Relaxed structures from a DFT study of the aqueous oxidation of the Ge-Ge bond of GeH2(GeH3)-GeH3 (a cluster model of germanium) by HO2⁻; 6 further explicit waters, one-step oxidation

They can include metastable forms and fragments. Learned potentials proposed many of the starting structures.

The reactants' complex (3 Ge, 21 H and 8 O atoms, charge -1, singlet), relaxed in B3LYP-D4 in a continuum of water:
32
pbc="F F F"
Ge -2.085 -1.59 3.114
Ge 0.295 -1.134 2.873
Ge 0.689 1.18 2.225
O 1.949 -0.555 -2.666
O 1.574 -0.155 -1.309
O 3.396 -1.271 0.233
O -0.365 0.07 -4.034
O -2.473 0.541 -0.526
O 1.303 2.418 -1.456
O -1.243 2.12 -2.458
O -0.638 -1.416 -0.834
H -2.797 -1.527 1.749
H -2.328 -2.99 3.72
H -2.74 -0.547 4.046
H 1.012 -1.417 4.213
H 0.892 -2.104 1.827
H 0.431 2.101 3.438
H -0.265 1.609 1.095
H 2.139 1.407 1.752
H 1.13 -0.352 -3.183
H 2.886 -1.649 0.964
H 2.7 -0.843 -0.359
H -0.999 -0.656 -3.93
H -0.74 0.814 -3.492
H -2.321 0.939 0.345
H -1.812 -0.201 -0.578
H 1.291 2.749 -0.546
H 1.44 1.411 -1.365
H -0.357 2.317 -2.064
H -1.722 1.625 -1.751
H 0.247 -0.936 -1.001
H -0.49 -1.955 -0.043

The products' complex (3 Ge, 21 H and 8 O atoms, charge -1, singlet), relaxed in B3LYP-D4 in a continuum of water:
32
pbc="F F F"
Ge -1.077 3.45 0.685
Ge -1.868 1.858 -0.994
Ge -1.419 -0.704 2.448
O -0.902 0.365 -0.955
O -0.043 -0.282 1.347
O 3.185 -0.074 -0.75
O -2.023 -1.965 -1.185
O 0.512 -3.035 -1.664
O 1.115 -0.323 -2.458
O 1.829 -2.144 0.644
O 2.172 1.34 1.484
H 0.344 3.954 0.351
H -2.003 4.687 0.75
H -1.035 2.824 2.095
H -3.36 1.507 -0.735
H -1.771 2.492 -2.409
H -2.542 0.324 2.232
H -0.839 -0.64 3.869
H -1.898 -2.126 2.096
H -0.392 -0.002 0.411
H 4.028 -0.034 -1.225
H 2.473 -0.113 -1.449
H -1.647 -1.025 -1.089
H -2.313 -2.21 -0.293
H -0.415 -2.743 -1.496
H 0.988 -2.808 -0.831
H 0.339 0.03 -1.91
H 0.995 -1.294 -2.386
H 2.47 -1.545 0.206
H 1.124 -1.523 0.96
H 1.341 0.813 1.541
H 2.628 0.946 0.711
